DFT results

Calculations on the recoil ejection of HfCl from the surface of aminated monoclinic HfO2(001), with 3.8 bridging NH2 and 3.8 bridging OH per nm², then modified (NH2 replaced by Cl: 0.9 per nm²) (kick along the outward normal to the group HfCl as a whole, which has 5 Hf-O bonds to the surface and whose Hf lies 2.54 Å below the highest atom, 1.06 nm² cell at 0 K, one trajectory after a recoil of 17.14 eV, the departing fragment being the kicked atoms with any ligands that hung on them, less any that have broken away) with r2SCAN molecular dynamics (remark: may be off, as the trajectory didn't conserve energy well) yield a restoring force on the departing fragment at 13.3 fs of 4.54 eV/Å, a restoring force on the departing fragment at 26.8 fs of 4.75 eV/Å, a restoring force on the departing fragment at 43.3 fs of 3.68 eV/Å, a restoring force on the departing fragment at 58.3 fs of 3.84 eV/Å, a restoring force on the departing fragment at 77.8 fs of 4.02 eV/Å and a restoring force on the departing fragment at 97.3 fs of 0.06 eV/Å.